Calculated properties

Sn at the Ga position in ordered In0.5Ga0.25Al0.25O (space group P-3m1) (1/4 substitution) was studied in DFT (PBE), where its computed largest eigenvalue gap in the neighborhood of the Fermi level equals 0.427 eV and its computed occupied-unoccupied gap equals 0.000 eV.

The (010) surface of PbSi3CGe3 (space group Cm) (slab thickness = 7.7 Å) was studied in DFT-LDA, where its density of states N(E) averaged over approximately E_F ± 0.2 eV equals 0.283 states/eV per atom.

Within PBE+D3(BJ), the (11-20) surface of wurtzite magnesium telluride (slab thickness = 11.4 Å) is found to have a conduction band minimum below the vacuum level of 3.16 eV.

Within DFT (PBE), TaNb2CN2 (space group P3m1) is found to have a unit-cell edge length a of 2.990 Å and a lattice constant c of 8.623 Å.